DFT results

Task: estimate the r2SCAN result for the point defect Ge_{As} in zinc-blende AlAs.
Answer: distance from the Ge atom to its nearest neighbour, Al (charge 0) 2.43 Å and displacement of the Ge atom from the lattice site (charge 0) 0.08 Å

Q: What does DD-RSH-CAM give for the point defect Ge_{As} in CuAu-ordered GaAlAs2 (an ordered alloy)?
A: The distance from the Ge atom to its nearest neighbour, Al (charge 0) is 2.43 Å and the displacement of the Ge atom from the lattice site (charge 0) is 0.07 Å.